rev-vdW-DF2//r2SCAN+rVV10 gives the reaction AsH3 → AsH2* + H* (opening one of the surface's Si-O bonds) on dehydrated surface of amorphous SiO2 bearing strained, exposed Si centers and 1.4 free OH groups per square nanometer (in-plane cell area 1.45 nm²) (remark: r2SCAN+rVV10 missed its lab check on barriers; one patch of a glass that a learned potential made; the slab has a lower form) an activation energy from the adsorbed state of 1.15 eV and a transition-state energy relative to the separated reactants of 0.79 eV.
HSE06-D3(BJ)//r2SCAN+rVV10 with a CCSD(T) cluster correction predicts that the etch step (*Si)3Si• + NF3(g) → (*Si)3SiF + NF2(g) (the dangling bond taking F from NF3) on F-terminated Si(111) with one F per top-layer Si atom (1.15 nm² slab cell) (remark: this method missed its lab check on barriers; semilocal DFT tends to lower or remove radicals' barriers) has an activation barrier relative to the adsorbed state of 0.39 eV, a transition-state energy relative to the separated reactants of 0.27 eV, an Ea,rev (from the adsorbed products) of 3.60 eV and an effective barrier including desorption, defined as the largest rise from any state to a later state of 0.39 eV.
RPBE//r2SCAN+rVV10 predicts that the etch step (*Ge)(*Si)SiF2 + HF(g) → (*Ge)SiF3 + *SiH (HF breaking the Si-Si back bond; once the site has reacted with 1 F2) on dimerized Si0.5Ge0.5(100)-(2×1) with all dimer atoms singly capped by fluorine (at the Si that starts bonded to F at 1.59, F at 1.59, Si at 2.34 and Ge at 2.38 Å, whose 2.34 Å bond breaks, 1.22 nm² cell) (remark: r2SCAN+rVV10 missed its lab check on barriers; one random arrangement of the alloy) has an activation barrier relative to the adsorbed reactants of 1.38 eV, a transition-state energy relative to the separated reactants of 1.40 eV and a back-reaction barrier of 2.17 eV.